Calculated properties

When a single Sb adatom on Pt(111) is calculated with RPBE (remark: not checked against measurements), the adsorption energy from the free atom (negative if bound) is -4.187 eV.
When an O atom (bonded to 2 In and 1 Ga at 1.87 to 2.14 Å) in amorphous In-Ga-Zn oxide (In:Ga:Zn = 2:3:1) (defect-free, quenched sample 3) is calculated with LAK on r2SCAN geometries (remark: such values missed their lab check; a learned potential made the glass), the quadrupole coupling C_Q of ¹⁷O is 3.49 MHz.
When gaseous Cu(PMe3) (name: (trimethylphosphine)copper) is calculated with binary-encounter-Bethe (BEB) theory on G0W0 levels//ωB97X-D3(BJ) (remark: not checked against measurements), the total electron-impact ionization cross section at 50 eV is 17.5 Å², the total electron-impact ionization cross section at 70 eV is 18.2 Å², the total electron-impact ionization cross section at 100 eV is 17.8 Å², the total electron-impact ionization cross section at 200 eV is 14.6 Å², the total electron-impact ionization cross section at 500 eV is 9.07 Å² and the total electron-impact ionization cross section at 1000 eV is 5.70 Å².
We ran r2SCAN+rVV10//rev-vdW-DF2 on the reaction Co(CH2CHCH2)(CO)3* + H* → Co(CO)3* + CH3CHCH2* on Si-terminated CoSi2(111) precovered with 8.1 H per nm² (1.49 nm² cell) (remark: the same calculation in rev-vdW-DF2 missed its lab check on clean surfaces' barriers; the layer has a lower arrangement that the search missed; the barrier may be far too high, as the path may not begin at the reactant's lowest pose; only an estimate, as no saddle converged) and found that its activation barrier from the separately adsorbed reactants is 1.70 eV.
We ran r2SCAN meta-GGA on (0001) cleavage through a layer of substitutional Co on Ru sites in hexagonal elemental ruthenium in P63/mmc (Co areal density 3.95 nm⁻², i.e. 1 per 4 in-plane primitive cells, uncharged cell, interlayer spacing 2.13 Å at the cut) and found that its largest atomic magnetic moment (at a rigid opening of 0.25 Å) is 1.68 μB, its largest atomic magnetic moment (at a rigid opening of 0.45 Å) is 1.81 μB, its largest atomic magnetic moment (at a rigid opening of 0.53 Å) is 1.85 μB, its largest atomic magnetic moment (at a rigid opening of 0.65 Å) is 1.89 μB, its largest atomic magnetic moment (at a rigid opening of 0.9 Å) is 1.94 μB and its largest atomic magnetic moment (at a rigid opening of 1.4 Å) is 1.97 μB.
We ran r2SCAN meta-GGA on Li on Ga's site next to N on O's site in β-Ga2O3 in C2/m (charge +2, at a 3-fold site of O and a 4-fold site of Ga, C1 symmetry, local vibrational mode: the highest of 3) (remark: its lab check passed, but had no case like this) and found that its isotope shift of the harmonic wavenumber (¹⁵N in place of ¹⁴N at the defect's N) is -22.0 cm-1.
We ran DD-PBE0 on HSE06 geometries on manganese at the aluminum position (Mn_Al) in alpha-aluminum(III) oxide in R-3c (charge -1, spin 5/2, about C3 symmetry, nucleus: Mn with 6 O at 1.99 to 2.21 Å, part of the defect and with the most spin) (remark: not checked against measurements) and found that its quadrupole coupling eQVzz/h of ⁵⁵Mn is 33.5 MHz.
We ran HSE06-D3(BJ)//r2SCAN+rVV10 on the etch step (*Si)3Si(OCH3) + H2O(g) → (*Si)2Si(OCH3)(OH) + *SiH (H2O breaking the Si-Si back bond) on H-terminated Si(111) (one H per surface Si atom) (lateral cell size: 1.15 nm²) (remark: not checked against measurements) and found that its adsorption energy before reaction (negative if bound) is -0.27 eV and its reaction energy (from the separated reactants to the product) is 0.09 eV.
When an O atom (bonded to 4 Zn at 1.90 to 1.98 Å) in amorphous In-Zn oxide (In:Zn = 1:2) (defect-free, quenched sample 5) is calculated with r2SCAN with semicore states (remark: such values missed their lab check; a learned potential made the glass), the quadrupole coupling C_Q of ¹⁷O is 1.92 MHz.
When F-43m AlP containing 3.8×10²⁰ cm⁻³ of Ge_P defects (1.56% of P sites) (regular array of uncharged dopant atoms, r2SCAN-optimized cell of the undoped host, site point group 3m, spin-orbit effects omitted) is calculated with LAK on r2SCAN geometries (remark: not checked against measurements; another form is close in energy, and other methods may prefer it; the valence band edge is ill-defined), the calculated mean energy of the second-lowest minority-spin Ge p level in the gap (above the valence band edge) is 0.92 eV, the calculated bottom of the second-lowest minority-spin Ge p level in the gap (above the valence band edge) is 0.82 eV, the calculated top of the second-lowest minority-spin Ge p level in the gap (above the valence band edge) is 1.06 eV, the filling of the second-lowest minority-spin Ge p level in the gap is 0.0 % and the share on Ge of the second-lowest minority-spin Ge p level in the gap is 38 %.
We ran HSE06 on r2SCAN geometries on an In atom (bonded to 4 O; to 5 O without the defect; 2.86 Å from the defect) at an O vacancy holding one H (charge +1; as H on metal; the missing O was bonded to 2 In, 1 Ga and 1 Zn; nearest metals Ga at 1.8 Å, Zn at 2.3 Å, In at 2.6 Å, In at 2.9 Å and In at 3.1 Å) in amorphous InGaZnO_x (In/Ga/Zn molar ratio 3/1/1) (remark: such values missed their lab check, which had only other elements; a learned potential made the glass) and found that its quadrupole coupling C_Q of ¹¹⁵In is -366 MHz.
We ran rev-vdW-DF2 on subsurface interstitial Cl under the Cu(100) surface (1.7 Cl atoms/nm², most stable site 2.15 to 4.3 Å deep) (remark: this method missed its lab check on pure metals; metastable, as a structure with a displaced host atom lies over 1 eV lower) and found that its absorption energy (Cl taken from gaseous HCl minus ½ H2, negative if exothermic) is 4.34 eV and its energy relative to Cl on the surface is 5.63 eV.
We ran TASK on an O vacancy with added H and F near the interface of monoclinic HfO2(001) on amorphous SiO2 (at a depth of 0.7 Å in monoclinic HfO2 from interface 1) (remark: one site in one model; shallow levels aren't counted) and found that its stable charge with the Fermi level at the VBM of monoclinic HfO2 is 2 e and its stable charge with the Fermi level at the CBM of monoclinic HfO2 is 0.00 e.
We ran HSE06 hybrid DFT on the hydrogen-zirconium pair (H_i–Zr_Al) in wurtzite aluminium nitride in P63mc (charge -1, spin 1/2, about Cs symmetry, nucleus: Al with 4 N at 1.81 to 1.90 Å, 3.23 Å from the atom with the most spin, mean of 2 alike) and found that its net spin on the atom (in its Voronoi cell) is 0.012 electrons, its net s spin on the atom (in its PAW sphere) is 0.006 electrons, its net p spin on the atom (in its PAW sphere) is 0.006 electrons and its net d spin on the atom (in its PAW sphere) is 0.001 electrons.
When a single GaSe-type InS layer on a single ZrSe2 layer in parallel orientation and AbC BccB registry (stacking written from the bottom layer up, anion sites capitalized, lattice mismatch fully accommodated by strain) is calculated with DFT-LDA (remark: not checked against measurements), the valence band maximum relative to the vacuum above is -5.834 eV and the conduction band minimum relative to the vacuum above is -5.430 eV.
When an O atom (bonded to 4 In; 3.78 Å from the defect) (the higher in coupling of 2 such) at interstitial H (charge -1; as a hydroxyl; nearest metals In at 2.4 Å, In at 2.7 Å, In at 2.7 Å, In at 2.8 Å and Zn at 2.8 Å) in a-In-Zn-O (cation ratio In:Zn = 2:1) is calculated with r2SCAN meta-GGA (remark: such values missed their lab check; a learned potential made the glass; the structure isn't a minimum in HSE06; it may ionize in a larger cell; metals trap two of the electrons, and in HSE06 such forms are almost never as stable as charge +1), the quadrupole coupling C_Q of ¹⁷O is 2.63 MHz and the field-gradient asymmetry η is 0.68.
When Ru(acac)2 adsorbed on Al-terminated RuAl(100) precovered with 13.6 O per nm² (1.61 nm² cell, acac: acetylacetonate) is calculated with rev-vdW-DF2 (remark: the surface itself rearranges; the layer rearranges into a lower form than its reference; an adsorbed state may be short-lived; the layer has a lower arrangement that the search missed; the search may have missed a lower arrangement of the layer; may include a further rebuilding of the surface), the shortest bond from adsorbate Ru to surface Al is 2.88 Å, the shortest bond from adsorbate O to surface Al is 1.83 Å, the longest C-C bond length within the adsorbate is 1.50 Å, the longest Ru-O bond length within the adsorbate is 2.12 Å, the longest C-O bond length within the adsorbate is 1.34 Å and the longest Ru-C bond length within the adsorbate is 2.19 Å.
When the reactant complex of the gas-phase reaction Hf(CH3O)3Cp + Si(OH)3(Si(OH)3) → Hf(Si(OH)3)(CH3O)2Cp + Si(OH)3(OCH3) (singlet; second reactant: a molecular model of an oxygen vacancy, which is an Si-Si bond; surface modeled: silica) is calculated with ωB97M-V//ωB97X-D3(BJ) (remark: not checked against measurements), the enthalpy at 298 K relative to the separated reactants is -86.0 kJ/mol.
We ran HSE06 on r2SCAN geometries on an O atom (bonded to 1 Ga and 3 Zn; 3.36 Å from the defect) at an O vacancy holding two H (charge +2; as one H on metal and a hydroxyl; the missing O was bonded to 1 Ga and 2 Zn; nearest metals Ga at 1.7 Å, Zn at 2.1 Å, Zn at 2.1 Å, Zn at 2.9 Å and Zn at 3.8 Å) in a-Ga-Zn-O (cation ratio Ga:Zn = 1:1) (remark: such values missed their lab check; a learned potential made the glass) and found that its quadrupole coupling C_Q of ¹⁷O is 3.28 MHz.
When the sublimation 1/3 Na3(C7H18NSi)3(s) → NaC7H18NSi(g) (C7H18NSi has SMILES CC(C)(C)[N-][Si](C)(C)C) (molecular crystal, P-1, Z = 2 (primitive cell), ordered model of the disordered structure) is calculated with rev-vdW-DF2 (remark: this method missed its lab check on differences between like compounds; this functional's sublimation energies depend on the pseudopotentials), the static sublimation energy (no vibrations) is 159.6 kJ/mol and the sublimation enthalpy at 298 K (estimated as the static energy minus 2RT) is 154.7 kJ/mol.
We ran rev-vdW-DF2 on solid Eu(C4H14NSi2)3(thf)2 (C4H14NSi2 has SMILES C[SiH](C)[N-][SiH](C)C) (molecular crystal in the P21/c structure, primitive cell of 4 formula units) and found that its density is 1.327 g/cm³ and its lattice constant along the unique axis is 16.262 Å.
We ran PBEsol ΔSCF on r2SCAN+rVV10 geometries on a C atom (in a molecule with no bond to the surface; bonded to 3 H and C; one of 3 alike) of intact adsorbed tBuNHNH2 on α-cristobalite SiO2(101) with 4.9 single silanols per nm² (coverage 0.61 per nm²) (remark: not checked against measurements) and found that its core-level C 1s binding-energy shift (relative to C bonded to 3 H and C in gaseous tBuNHNH2, a mean over 3 such atoms) is 0.61 eV.
We ran ωB97M-V//ωB97X-D3(BJ) on the gas-phase dissociative ionization e⁻ + TaO(OH)(OtBu)2 → Ta(OH)(OtBu)2 + O⁺ + 2 e⁻ (remark: not checked against measurements) and found that its thermochemical threshold energy at 0 K is 21.64 eV.
When the reaction Si-Si + H2S → Si-SH + H-Si of one molecule with one Si-Si bond in amorphous Si40C44H60 (SiC:H, [H] = 42 at.%) (at one 2.4 Å Si–Si bond selected for a low-lying TS, attacked centre linked to 3 C and 1 Si, leaving centre to 3 C and 1 Si with its back bonds at 96°, 101° and 118° to that bond) is calculated with rev-vdW-DF2 on r2SCAN+rVV10 geometries (remark: not checked against measurements; the glass is a bond-switching model), the energy of the molecule beside the bond before it reacts (relative to the free gas and the empty glass) is -0.26 eV.